According to r2SCAN+rVV10, a neutral Sn atom on Al's site in clean AlN(11-20) slab (calculated in a cell of 1.07 square nanometers) (remark: this method missed its lab check; the reference has a trapped carrier, so it depends on that one's depth) has a segregation energy from the fifth atomic layer to the surface layer, negative if favorable of -3.15 eV, a segregation energy from the fifth atomic layer to the second atomic layer (negative if favourable) of -0.74 eV, a segregation energy, L5 → L3, negative if favored of -0.60 eV and a segregation energy from the fifth atomic layer to the fourth atomic layer (negative if favourable) of -0.16 eV.